First-principles data

tetragonal Ti-V-Sn compound Ti₂VSn (P4/mmm, #123) by DFT-LDA -> density of electronic states g(E) within roughly 0.2 eV on either side of the Fermi level 0.856 states/eV per atom, mean carrier speed at the Fermi energy 2.822 10⁵ m/s